bare Ru(0001), reaction HfCp(OMe)3 → C8H13HfO3* + H* (by C-H scission; HfCp(OMe)3 = (cyclopentadienyl)trimethoxohafnium) at a full inhibitor layer of acetic acid (bound by AcOH → C2H3O2* + ½ H2; 7.6 per nm²), less one molecule per cell,, 1.57 nm² cell by r²SCAN+rVV10 -> net Bader charge of the reacting Ru atom at the TS 0.11 e, net Bader charge of the reacting C atom at the TS 0.47 e, net Bader charge of the reacting H atom at the TS 0.02 e